Computed values

formula & case & theory & remark & carbon partial atomic charge (IAO scheme, ground state) [e] \\
\hline
nitrided SiO₂ on the 4H-SiC{0001} faces & C atom (bonded to 4 Si at 1.87 to 1.89 Å; 6.4 Å into the 4H-SiC from the interface at the Si face (0001) of 4H-SiC) in a stack & HSE & one small model of the interface & -1.06 \\